First-principles data

Cs2CuSb (Cmcm) by r²SCAN+rVV10 => magnetic moment per atom 0.00 μB per atom
LiAg2BiNiO5 (C2/m) by r²SCAN+U => magnetic moment per atom 0.00 μB per atom
lanthanum pentaphosphide (P21/m) by r²SCAN => magnetic moment per atom 0.00 μB per atom
Na2Ga4O7 (P-3) by r²SCAN => magnetic moment per atom 0.00 μB per atom
FePdF5 (P-1) by r²SCAN => magnetic moment per atom 0.43 μB per atom
KNi2TeO6 (P21) by PBE => magnetic moment per atom 0.00 μB per atom
Rb5AgSe3 (Cmc21) by r²SCAN => magnetic moment per atom 0.00 μB per atom
spinel nickel germanate by r²SCAN+U => magnetic moment per atom 0.00 μB per atom
LiPt (Fd-3m) by r²SCAN => magnetic moment per atom 0.04 μB per atom
Na2Cd4S5 (R3m) by r²SCANh => magnetic moment per atom 0.00 μB per atom
rhombohedral antimony telluride (R-3m) by r²SCAN+D3 => magnetic moment per atom 0.00 μB per atom
Rb3BF6 (Fm-3m) by PBE => magnetic moment per atom 0.00 μB per atom
Co3Ga2Sn (P-6m2) by r²SCAN => magnetic moment per atom 0.00 μB per atom
Ca2ReN3 (Cmc21) by PBE => magnetic moment per atom 0.00 μB per atom
AgVCl4 (Fdd2) by r²SCAN+rVV10 => magnetic moment per atom 0.00 μB per atom
Fe4Co3Al (R-3m) by r²SCAN => magnetic moment per atom 1.92 μB per atom
TiVRhAl (F-43m) by PBE => magnetic moment per atom 0.75 μB per atom
PdI2Br (C2) by r²SCAN => magnetic moment per atom 0.00 μB per atom
Ar2FeScF6 (Fm-3m) by r²SCAN+U => magnetic moment per atom 0.00 μB per atom
CsAgCd2F6 (Pmc21) by r²SCAN+rVV10 => magnetic moment per atom 0.00 μB per atom
GdRuZn2 (Fm-3m) by r²SCAN => magnetic moment per atom 2.00 μB per atom
Sr2ScAlO5 (Ima2) by r²SCAN => magnetic moment per atom 0.00 μB per atom
HfNF (P21/c) by r²SCANh => magnetic moment per atom 0.00 μB per atom
nickel perchlorate (R-3) by r²SCAN+rVV10 (remark: the magnetic order is undecided) => magnetic moment per atom 0.18 μB per atom
Al2ZrTe6 (Pm) by r²SCAN+D4 => magnetic moment per atom 0.00 μB per atom
CeOs3IrB4 (P2) by PBE => magnetic moment per atom 0.02 μB per atom
Gd2NiSi2 (Cmcm) by r²SCAN => magnetic moment per atom 2.97 μB per atom
CuMnS2 (Pna21) by r²SCAN => magnetic moment per atom 1.00 μB per atom
Li4Ni3Mn3O10 (P-1) by r²SCAN+rVV10 => magnetic moment per atom 0.00 μB per atom
CdFeO3 (R3) by r²SCAN => magnetic moment per atom 0.20 μB per atom
Si2H6S (P42nm) by r²SCAN+D4 => magnetic moment per atom 0.00 μB per atom
Li2BaMg(PO4)2 (P-3) by HSE06 => magnetic moment per atom 0.00 μB per atom